Simulation summary

crystal  symmetry  case  method  remark  result
clean TiN(100) slab  -  Hf atom (bonded to 3 N and 5 C, and to N of the surface) of intact adsorbed HfCp(NMe2)3, adsorbate coverage of 0.86 per nm²  r2SCAN ΔSCF on r2SCAN+rVV10 geometries  its lab check passed, but had no case like this; its calibration, in a metal, may not carry over; less sure for a transition metal in a compound  core-level Hf 4f7/2 binding energy (from the Fermi level, calibrated to one measured line) 16.46 eV
clean (0001) surface of ruthenium  -  reaction RuO4 → RuO3* + O* at a full inhibitor layer of benzotriazole (bound by benzotriazole → C6H5N3*; 1.9 per nm²), simulation cell cross-section 1.57 nm²  optB88-vdW//r2SCAN+rVV10  not checked against measurements  reaction energy (from the separated reactants to the adsorbed products) -4.35 eV
the gas-phase dissociative electron attachment e⁻ + MoO2Cl2(NMe3) → MoO2Cl2⁻ + NMe3  -  -  B2GP-PLYP-D3(BJ)//ωB97X-D3(BJ)  not checked against measurements  thermochemical threshold energy at 0 K -1.37 eV
m-ZrO2  -  Re_Zr, total magnetic moment 0 μB for q = -3 and 1 μB for q = -4, metastable configuration at q = -3  DD-r2SCAN  one charge is never the lowest (negative U); a lower electronic state was found; the host also self-traps holes; such values missed their lab check  emission width at 0 K (hole capture at charge -4) 0.50 eV
monoclinic HfO2  P21/c, monoclinic  Ta_i, 0 charge state, S = 1/2, symmetry close to C1  HSE06  -  net spin on all the Hf atoms 0.37 electrons; net spin on all the O atoms 0.26 electrons; net spin on all the Ta atoms 0.37 electrons
TaN  P-62m  r2SCAN structure  PBEsol + Boltzmann transport with a constant mean free path  the same calculation in r2SCAN missed its lab check; the mean Hall coefficient's sign depends on the scattering that is assumed  ordinary weak-field Hall coefficient at 295 K (negative if electron-like) (field along a) -0.848 ×10⁻¹⁰ m³/C; ordinary weak-field Hall coefficient at 295 K (negative if electron-like) (field along c) -2.51 ×10⁻¹⁰ m³/C; ordinary weak-field Hall coefficient at 295 K (negative if electron-like) (averaged over directions) -1.40 ×10⁻¹⁰ m³/C
CH2NC(ads) → CH2(ads) + CN(ads) on W(110)  -  -  r2SCAN+rVV10//rev-vdW-DF2  the same calculation in rev-vdW-DF2 missed its lab check  activation barrier from the adsorbed reactant 0.59 eV
isolated system of one neutral aluminum atom and one neutral titanium atom  -  lowest-energy electronic solution found  scalar-relativistic r2SCAN  -  highest occupied orbital energy (1.6 Å apart) -3.73 eV; highest occupied orbital energy (1.8 Å apart) -3.87 eV; highest occupied orbital energy (2 Å apart) -3.92 eV; highest occupied orbital energy (2.2 Å apart) -3.90 eV
H at a subsurface interstitial site of Si-terminated Mo3Si(110)  -  1.5 H atoms/nm², lowest-energy site within 2.15 Å below the surface  BEEF-vdW on rescaled rev-vdW-DF2 geometries  the same calculation in rev-vdW-DF2 missed its lab check on pure metals  absorption energy (H taken from gaseous ½ H2, negative if exothermic) 0.88 eV; energy relative to H on the surface 0.82 eV
borophosphosilicate glass (BPSG) with 3 B and 2 P atoms per 14 Si atoms (Si28B6P4O75 cell)  -  one NO molecule, static structure, most stable location in one simulation box, center-to-nearest-atom distance in undisturbed glass: 3.1 Å, shortest contact: N···O 2.92 Å  r2SCAN+rVV10  the glass is a bond-switching model; the search can miss sites where the gas takes an electron or reacts  harmonic wavenumber of the guest with the glass held still (highest mode) 1990 cm-1; harmonic wavenumber of the guest with the glass held still (2nd highest mode) 140 cm-1; harmonic wavenumber of the guest with the glass held still (3rd highest mode) 100 cm-1; harmonic wavenumber of the guest with the glass held still (4th highest mode) 70 cm-1; harmonic wavenumber of the guest with the glass held still (5th highest mode) 50 cm-1; harmonic wavenumber of the guest with the glass held still (6th highest mode) 30 cm-1
Nb3In  Pm-3n, cubic  r²SCAN geometry  HSE06 + Boltzmann transport with a constant relaxation time  the same calculation in r2SCAN missed its lab check on Hall coefficients for a constant mean free path; the lattice has imaginary phonons at 295 K in one or more functionals; the mean Hall coefficient's sign depends on the scattering that is assumed  ordinary weak-field Hall coefficient at 295 K (negative if electron-like) 0.888 ×10⁻¹⁰ m³/C
gas-phase reaction SiBr3CH3 → SiBr3 + CH3  -  -  ωB97M-V//PBE0-D3(BJ)  not checked against measurements  reaction enthalpy at 298 K 383.4 kJ/mol
the reaction AlCpCl* → AlCl* + (Cp)* on Al/Co-terminated CoAl(110)  -  -  RPBE//rev-vdW-DF2  this method puts whole depositions too far uphill  reaction energy (each species adsorbed separately) 0.10 eV
ScF3(100) at its fivefold site  -  reaction Sc(TMEDA)* + 3 F* → Sc vacancy + ScF3(TMEDA)(g) (TMEDA = tetramethylethylenediamine) at a top Sc atom (originally bonded to 5 F), 1.62 nm^2 surface supercell  rev-vdW-DF2//r2SCAN+rVV10  not checked against measurements; the vacancy's form may be peculiar to r2SCAN+rVV10  desorption energy of the etch product 4.69 eV
AlN(0001) with a mixed 3:1 NH2:NH3 termination, one group on every top Al atom  -  ethanol adsorbed, simulation cell cross-section 1.00 nm²  r2SCAN+rVV10  not checked against measurements; the polar slab has an unscreened field  molecular adsorption energy (negative if bound) -0.48 eV
MoF5* → MoF4* + F* on Mo(110) precovered with 23.2 B/nm²  -  cell cross-section 1.12 nm^2  harmonic transition-state theory on optB88-vdW//rev-vdW-DF2  the same calculation in rev-vdW-DF2 missed its lab check on clean surfaces' barriers; an adsorbed state may be short-lived; a ligand has nearly left the adsorbed molecule; the saddle has no imaginary mode on a rigid slab  log10 of the backward rate constant in s⁻¹ (300 °C, per site at unit coverages) 1.3